First-principles data

Formula  Space group  Case  Functional  Remark  Result  experiment
rhombohedral Pt₃W  R3̄m, #166  -  GGA-PBEsol  -  bulk modulus 293 GPa  -
rhombohedral Ga₆O  R3̄m, #166  -  PET-OMAD-S (machine-learned potential)  -  volume 20 Å³/atom  -
monoclinic NiCo₂PdGe₄  Pm, #6  -  GGA-PBEsol  -  mean distance from the Pd site to its 10 nearest neighbours 2.632 Å  -
zinc-blende cadmium selenide  F4̄3m, #216  -  HSE  -  theoretical smallest direct gap 1.185 eV  band gap = 1.7 eV (sphalerite, 300 K, direct)
CaPb2Te3  I4/mmm  -  r²SCAN  -  mean electron mass 0.17 m_e  -
monoclinic ordered In₀.₇₅Ga₀.₂₅S  Cm, #8  -1% biaxial strain in the (100) plane  rev-vdW-DF2  -  theoretical band gap 0.9 eV  -
LaPdCuCd  R3m  -  r2SCAN+SOC  -  energy of formation -0.5 eV/atom  -
FePbSi  Ima2  -  GGA-PBEsol  not the ground state  net moment 0.4 μB/atom  -